First-principles data

When the reaction O-InMe2* + H2Se → O-InMe(SeH)* + CH4 (co-reactant's ligand exchange; following O-H* + InMe3 → O-InMe2* + CH4; the grafted In is bonded to one O and one OH of the surface) on α-cristobalite SiO2(101) surface with 4.9 single silanol groups/nm² (1.63 nm² surface cell) is calculated with RPBE//r²SCAN+rVV10 (remark: not checked against measurements), the adsorption energy E_ads of the reactant (negative = exothermic) is -0.09 eV, the reaction energy after byproduct desorption, relative to the separated reactants is -1.41 eV, the reaction energy at the best site found, after byproduct desorption and relative to the separated reactants is -1.44 eV, the ΔE_rxn from separated reactants to products still adsorbed on the surface is -1.23 eV and the ΔE for desorption of the volatile product is -0.17 eV.